DFT results

Task: estimate the HSE06 on r2SCAN geometries result for an In atom (bonded to 5 O; 2.82 Å from the defect) at interstitial H (charge -1; as a hydroxyl; nearest metals In at 2.4 Å, Ga at 2.5 Å, In at 2.8 Å, In at 2.8 Å and In at 3.2 Å) in amorphous indium gallium zinc oxide with an atomic ratio of In:Ga:Zn = 2:1:1 (remark: such values missed their lab check, which had only other elements; a learned potential made the glass; it may ionize in a larger cell; metals trap two of the electrons, and in HSE06 such forms are almost never as stable as charge +1; includes a lasting rearrangement of the glass).
Answer: ¹¹⁵In quadrupolar coupling constant C_Q 86 MHz

Q: What does LAK on r2SCAN geometries give for an In atom (bonded to 6 O; 2.50 Å from the defect) at interstitial H (charge +1; as a hydroxyl; nearest metals In at 2.5 Å, In at 2.5 Å, In at 2.6 Å, In at 3.1 Å and Ga at 3.3 Å) in amorphous indium gallium zinc oxide with an atomic ratio of In:Ga:Zn = 3:2:1 (remark: such values missed their lab check, which had only other elements; a learned potential made the glass)?
A: The ¹¹⁵In quadrupolar coupling constant C_Q is 273 MHz.